Calculated properties

LDA gives Ca<sub>2</sub>AuO<sub>2</sub>Cl in R-3m (+1% biaxial strain in the (0001) plane) (remark: doubtful) a hole effective mass m<sub>h</sub>* harmonically averaged over directions of 6.385 m_0.
r²SCAN gives LuSeO<sub>3</sub>F in P-1 (-0.5% biaxial strain in the (001) plane) a hole effective mass m<sub>h</sub>* harmonically averaged over directions of 1.996 m_0, an E(ε) − E(0) of 0.688 meV per atom and a half-trace of the in-plane stress tensor (compression negative) of -0.718 GPa.
SCAN gives SiO<sub>2</sub> in P6<sub>3</sub>22 (-1% uniaxial strain along [1-100]) (remark: doubtful) a hole effective mass m<sub>h</sub>* harmonically averaged over directions of 1.671 m_0.
r2SCAN+D3(BJ) gives C5H6N2O5 in P-1 (-1.2% biaxial strain in the (001) plane) a hole effective mass m<sub>h</sub>* harmonically averaged over directions of 2.243 m_0, an E(ε) − E(0) of 0.283 meV per atom and a half-trace of the in-plane stress tensor (compression negative) of -0.399 GPa.